Calculated properties

crystal	symmetry	case	method	remark	ΔEf [eV]
trigonal Zn6S5Se	P3m1	V_{S}^0 defect (site 3 of 5), 36-atom cell, μi = μi(pure element)	GGA-PBEsol	-	3.7
w-InN	-	V_{In}^0 defect, N-rich limit, 36-atom supercell	PET-OMat-S (machine-learned potential)	-	6.1
monoclinic Al6Se5S	Cm	Se_{i}^0 defect, 36-atom cell, μi = μi(pure element)	PBE+D3(BJ)	-	-0.4
tetragonal AgCuIn4	I422	V_{Ag}^0 defect, 24-atom cell, μi = μi(pure element)	GGA-PBEsol	-	0.4
trigonal SnSi5	P3m1	V_{Si}^0 defect (site 2 of 5), Sn-rich limit, 24-atom supercell	GGA-PBEsol	doubtful	2.9
trigonal PdTeSe	P3m1	V_{Pd}^0 defect, 27-atom cell, μi = μi(pure element)	SevenNet-0 (machine-learned potential)	-	1.1
Ge3Si	P3m1	neutral Ge interstitial, 32-atom cell, Ge-rich	r²SCAN	doubtful: the cell, or its vacuum, may be too small for this result	3.8
rhombohedral Ti2Mo2C3	R3m	Mo_{Ti}^0 defect (site 2 of 2), 28-atom cell, μi = μi(pure element)	DFT-LDA	doubtful: it includes the strain energy of another functional's geometry	1.0
FeB-type HfSi	Pnma	O_{i}^0 defect, Si-rich limit, 32-atom supercell	SevenNet-0 (machine-learned potential)	-	-2.4
monoclinic Bi3V3N8	Pm	neutral vanadium interstitial, 28-atom cell, μi = μi(pure element)	AM05	doubtful: it includes the strain energy of another functional's geometry	-2.0
orthorhombic ThFe2CSi	Cmcm	V_{Si}^0 defect, 30-atom cell, μi = μi(pure element)	GGA-PBEsol	doubtful	4.6
rhombohedral Mn2NH	R-3m	V_{N}^0 defect, 28-atom cell, μi = μi(pure element)	GGA-PBE	-	0.8